DFT (r2SCAN) run on InGaZnO₄ quenched into the amorphous state at 270 K ps⁻¹, O atom (bonded to 2 In and 1 Ga; 3.05 Å from the defect) at interstitial H (charge +1; as a hydroxyl; nearest metals In at 2.6 Å, In at 2.7 Å, In at 2.8 Å, Ga at 2.8 Å and Zn at 2.9 Å) (remark: such values missed their lab check; a learned potential made the glass; includes a lasting rearrangement of the glass) finished: ¹⁷O quadrupolar coupling constant C_Q = 5.31 MHz, EFG asymmetry parameter η = 0.42